Crystal	Space group	System	Method	Remark	Result
silicon vacancy close to the Si(001)/HfO$_2$ interface	-	at a depth of 1.7 Å in the Si from interface 1, between its upper (001) surface and HfO$_2$, site bound to 4 Si	DFT-HSE06	one site in one model	total spin magnetic moment (q = +1) 1 Bohr magnetons; closest Si–Si distance across the vacancy at charge +1 2.68 angstrom; largest Hirshfeld atomic magnetic moment, on Si, in charge state +1 0.52 Bohr magnetons
InGaZnO$_4$ with an amorphous structure	-	O atom (neighbours Ga at 1.90 Å (which has 4 O), In at 2.18 Å (5 O), In at 2.23 Å (6 O), In at 2.56 Å (6 O)), quenched structure 5, no defects, broadening of 1 eV, energy axis shifted so the ZnO peak matches experiment	r²SCAN with a full core hole	not checked against measurements; a learned potential made the glass	maximum cross-section σ$_{max}$ of the 1st of 2 O K-edge absorption peaks 1.31 Mb; oxygen K-edge photoabsorption cross section at peak 2 of 2 0.71 Mb
CH$_3$N(CH$_2$)NH$_2$ + O → CH$_3$N(CH)NH$_2$ + OH reaction with all species adsorbed on Ru(0001)	-	-	optB88-vdW//rev-vdW-DF2	not checked against measurements	ΔE$_{rxn}$ (species adsorbed separately) 0.60 eV
gas-phase reaction MoO$_2$I$_2$ + CH$_3$OH → MoO$_2$(CH$_3$O)I + HI	-	-	ωB97M-V//ωB97X-D3(BJ)	-	Eckart tunnelling correction κ for the highest-energy TS at 100 °C 1.5; Eckart tunnelling correction κ for the highest-energy TS at 200 °C 1.3; Eckart tunnelling correction κ for the highest-energy TS at 300 °C 1.2; Eckart tunnelling correction κ for the highest-energy TS at 400 °C 1.1
reaction CH$_2$FCl(g) + e⁻ → CHFCl(g) + H⁻(g)	-	-	ωB97M-V//ωB97X-D3(BJ)	not checked against measurements	minimum energy thermochemically required for the reaction at 0 K 3.42 eV
α-quartz silica	P3$_2$21, No. 154	pair made of C on the Si site and the O vacancy, charge -1, spin 1/2, about C1 symmetry, nucleus: Si with 5 O at 1.64 to 1.88 Å, 2.79 Å from the atom with the most spin	PBEsol on HSE06 geometries	the isotropic part lacks core polarization	²⁹Si isotropic hf coupling (A$_{xx}$ + A$_{yy}$ + A$_{zz}$)/3 -91.1 MHz; ²⁹Si anisotropic hyperfine parameter b (with A∥ = a + 2b) -4.10 MHz
amorphous In-Ga-Zn oxide (In:Ga:Zn = 5:1:6)	-	O atom (bonded to 2 In and 1 Zn; 3.16 Å from the defect) at an O vacancy (charge +2; the missing O was bonded to 1 In, 1 Ga and 2 Zn; nearest metals Zn at 2.0 Å, Ga at 2.1 Å, In at 2.3 Å, Zn at 2.8 Å and Zn at 3.0 Å)	DFT-r2SCAN	such values missed their lab check; a learned potential made the glass	NQCC C_Q for ¹⁷O 5.16 MHz; electric field gradient asymmetry parameter 0.34
monoclinic HfO2	P21/c	Re on Hf's site, net spin 2 μB at charge +1 and 3 μB at charge 0	DFT-HSE06	-	total mass-weighted distortion ΔQ (+1/0) 4.15 amu^½ Å; largest atomic displacement between the +1 and 0 charge states 0.40 angstrom
an O vacancy with 2 N in place of 2 O beside it near the interface of amorphous Al2O3 on amorphous InGaZnO4	-	6.4 Å into the amorphous InGaZnO4 from interface 1	DFT-HSE06	one site in one model; a metastable level; includes a wider rearrangement of the stack; this method missed its lab check	E(+1/0) − E$_V$, with E$_V$ of amorphous InGaZnO$_4$ 1.18 eV
Si (silicon)	-	Au interstitial, total magnetic moment 1 μB for q = 0 and 0 μB for q = -1, metastable configuration at q = 0	HISS	one charge is never the lowest (negative U); one vibration describes it poorly; such values missed their lab check	Huang–Rhys factor in charge state 0, starting from the geometry of charge state -1 55; 1D effective phonon energy ħΩ, charge 0, 0/-1 CCD 10 meV; 1D effective phonon energy ħΩ, charge -1, 0/-1 CCD 12 meV
amorphous Al$_2$O$_3$ with 7.2 OH groups/nm²	-	surface O atom (bonded to H and 2 Al, and to Ti of the adsorbate; donating an H bond to O; 1.4 Å below the adsorbate-free surface's top heavy atom) beside intact adsorbed TiF4, surface coverage 0.90 nm⁻²	PBEsol ΔSCF on r²SCAN+rVV10 geometries	its lab check passed, but had no case like this; one small patch, and a learned potential made the glass; the surface is metastable, as it has a lower form; partly dissociated, with a bond stretched by over 18%; a bond of the surface opens	oxygen 1s ionisation energy referred to the adsorbate-free surface's vacuum level after calibration against a single measured line 537.17 eV; O 1s CLS relative to the substrate component 1.13 eV
adsorbed CHCHCHCHCHCHCCH on Al-terminated θ-CuAl$_2$(001)	-	-	rev-vdW-DF2	-	Bader charge on the adsorbate (net) -4.72 e; adsorption-induced work function change at a coverage of one adsorbate per 1.46 nm² -0.03 eV; ω$_{max}$ of the adsorbate (harmonic) 3043 1/cm
bare Cu(100)	-	ordered monolayer of the thiol C12H10S (R-SH → RS* + ½ H2, R = biphenyl-4-yl), 3.94 molecules per nm², 2 per cell	rev-vdW-DF2	this kind of calculation missed its lab check; without the metal adatoms that real thiolates bind	adlayer thickness from the outermost atom of the uncoated surface to that of the adsorbates, disregarding hydrogen 10.1 angstrom
pseudomorphic Ti on Au(100)	-	-	r²SCAN+rVV10	this method missed its lab check on wetting	layer 1 addition energy per atom, relative to the equilibrium bulk metal (negative: wets) 0.00 eV; energy cost per atom of growing monolayer 2 from strain-free bulk metal -0.43 eV; energy cost per atom of growing monolayer 3 from strain-free bulk metal 0.13 eV; excess surface energy of the monolayer-covered substrate over the bare substrate, bulk-metal reference 0.00 J/m²; E$_b$(1 ML) = (E$_{slab}$ + N E$_{atom}$ − E$_{ML}$/slab)/N 4.87 eV; energy cost per atom of placing the first monolayer in the second layer, with the substrate's top layer above it -1.20 eV
polar orthorhombic (Pca21) HfO2 with uncompensated vacancies on 3.12% of the O sites	-	stress-free, Hf32O62 cell, uniform polarization reversal through the tetragonal structure	r²SCAN+rVV10	this method missed its lab check; real films switch at far lower fields	intrinsic E$_c$ from the steepest slope of the path (forward) 19.0 MV/cm; homogeneous-switching coercive field from the path's steepest slope, backward 19.0 MV/cm
Hf$_{0.5}$Zr$_{0.5}$O$_2$:Ca (Pca2₁, 9.38% cation-site substitution, 4.69% of O sites vacant for charge balance)	-	no applied stress, Zr$_{15}$Hf$_{14}$Ca$_3$O$_{61}$ quasirandom supercell (one configuration), homogeneous reversal via polar-spacer layer interchange	r²SCAN+rVV10	not checked against measurements; a more distorted form of the stress-free polar phase is lower; includes an atom's hop to another site	polarization switching barrier 7.5 meV per formula unit; energy offset of the reversed-polarization state from the starting state, without dopant migration -4.2 meV per formula unit; ½ΔP on switching, c-axis component 36.5 μC/cm2